First-principles data

[r²SCAN+rVV10] C5FeS5 in C2/c: lattice constant a = 13.32 Å, lattice constant b = 7.454 Å, lattice constant c = 10.70 Å, density = 1.857 g/cm³, mean distance to the nearest neighbour = 1.564 Å, β of the conventional cell = 111.5 °
[EV93] Mo3Co3Pt2 in Pmm2, orthorhombic: density of states within about 0.2 eV of the Fermi level = 0.867 states/eV per atom, spin polarisation near the Fermi level = -30.27 %, largest spin moment on one atom = 1.787 μB
[PBEsol] ZrNi4Sb in F-43m, +2.4% biaxial strain in the (001) plane: net moment = 0.15 μB per atom
[EAM (force field)] Pd5Pt in P-62m: shear modulus (Hill average) = 56.30 GPa, Young's modulus (Hill average) = 153.8 GPa, elastic constant C11 = 293.3 GPa, elastic constant C12 = 170.1 GPa, elastic constant C13 = 127.0 GPa, elastic constant C33 = 294.8 GPa
[r2SCAN] MgAl2Nb6C3 in Cm, monoclinic, Cm ordering, 33% unlike pairs: energy of formation = -0.53 eV per atom
[PBEsol] Mg2V2O7 in P-1, -1% uniaxial strain along [010]: mean electron mass = 5.46 electron masses
[OFR2] WPd7 in Fm-3m, cubic: density of states within about 0.2 eV of the Fermi level = 1.014 states/eV per atom
[PBEsol] Zr2NiAs2 in P63/mmc, hexagonal: density of states within about 0.2 eV of the Fermi level = 0.187 states/eV per atom, shear modulus (Hill average) = 76.45 GPa, Young's modulus (Hill average) = 196.3 GPa, elastic constant C11 = 266.7 GPa, elastic constant C12 = 121.9 GPa, elastic constant C13 = 111.0 GPa
[PBEsol] ordered Ta0.25Nb0.75As0.5P0.5 in C2, monoclinic, biaxially strained by +1.5% in the (001) plane: density of states within about 0.2 eV of the Fermi level = 0.155 states/eV per atom, energy relative to the unstrained cell = 9.354 meV/atom, mean in-plane stress, positive in tension = 6.152 GPa
[BEEF-vdW] Ni4Te3SO4 in I4mm, tetragonal, (110)-layered antiferromagnetic order: theoretical band gap = 0.00 eV
[r2SCAN] MgCd4Zn2Te7 in Imm2, orthorhombic: volume = 33.0 Å³ per atom
[BEEF-vdW] ordered Sn0.5Ge0.5S0.5Se1.5 in P3m1, trigonal, biaxially strained by +2.4% in the (0001) plane (remark: doubtful: the gap is so narrow that the bands may be crossed or inverted): theoretical smallest direct gap = 0.189 eV